## amorphous HfO2 with 6.7 OH per nm², reaction Mo(PhEt)2 → Mo(PhEt)* + PhEt (Mo(PhEt)2 = bis(ethylbenzene)molybdenum), 1.19 nm² cell, gas at 10 Pa
transition-state theory on rev-vdW-DF2//r2SCAN+rVV10 results
remark: this method missed its lab check on sticking probabilities; a lower path may exist; an approximate top, which may be no true saddle; crowded by its periodic images; its electronic state is in doubt; one patch of a glass that a learned potential made; the saddle covers only part of the step; with estimated vibrations
log10 of net reaction events per site per second at 150 °C, disregarding competing reactions: -15.3
log10 of net reaction events per site per second at 250 °C, disregarding competing reactions: -12.8
log10 of net reaction events per site per second at 350 °C, disregarding competing reactions: -11.0
log10 of net reaction events per site per second at 450 °C, disregarding competing reactions: -9.8